DFT results

AsN in P213
functional: r²SCAN
ΔE_f: 0.3 eV per atom

monoclinic ScSb3Te6 in P21/m, no. 11
functional: r2SCAN+rVV10
ΔE_f: -0.5 eV per atom

orthorhombic ZnCrN2 (zinc chromium nitride) in Pna21, no. 33
functional: r²SCAN
ΔE_f: -0.4 eV per atom

orthorhombic Sr2La2NiTa2N7 in Immm, no. 71
functional: PBEsol
ΔE_f: -1.2 eV per atom